Simulation summary

RhSeSO8 [Cm] | vdW-DF | total magnetic moment per atom 0.09 Bohr magnetons per atom